Computed values

| compound | space group | system | theory | a-axis lattice constant [angstrom] | unit-cell parameter c [angstrom] | avg. dopant–NN distance (6 neighbors) [angstrom] | lattice volume change on a per-atom basis [%] |
|---|---|---|---|---|---|---|---|
| BaAg5 | P6/mmm, #191 | silver-site zinc (6-fold site), under -0.8% of biaxial strain in the (0001) plane, 3.33% Zn | PBEsol | 5.687 | 4.572 | 2.772 | -0.841 |